Within r2SCAN+D3(BJ)-ATM, the (100) surface of ZnSeF (space group C2) (17.0 Å film) is found to have a computed minimum direct band gap of 1.574 eV.
Within DFT (PBEsol), a neutral vanadium vacancy in HfVCo₄ (space group F4̄3m) (24-atom cell) is found to have a mean outward relaxation of the nearest neighbours around the defect of 0.023 Å and a largest displacement of a host atom of 0.238 Å.
Within DFT (r2SCAN), a scandium-for-niobium substitution in Nb₂Cr₃Fe (space group R3̄m) (1 in 8) is found to have a length of lattice vector a of 4.813 Å, a c-axis lattice parameter of 12.39 Å, an average nearest-neighbor distance at the 16-coordinate dopant site of 2.912 Å and a relative change in mean atomic volume of 0.517 %.
Within TASK, Cs₂KRbAs₆ (space group Fmm2) is found to have an electron band mass of 1.52 m_e.
Al₂PN (space group Cm) was studied in DFT (PBEsol), where its enthalpy of formation equals -0.90 eV/atom.
A neutral O vacancy (site 3 of 4) in BaPbZr2O6 (space group Cm) (30-atom cell) was studied in r2SCAN+rVV10, where its computed largest energy gap near the Fermi level equals 1.869 eV and its computed energy of the lowest unoccupied state relative to the highest occupied state equals 1.778 eV.
The (010) surface of WSi₂C₃ (space group Imm2) (14.3 Å film) was studied in BLYP (remark: doubtful: it includes the strain energy of another functional's geometry), where its surface energy σ equals 1.40 J/m2.
Within SOGGA, a neutral Si vacancy in NiSiP2 (space group P-4m2) (32-atom cell) is found to have a mean density of states in a window of roughly ±0.4 eV centred on EF of 0.440 states/eV per atom.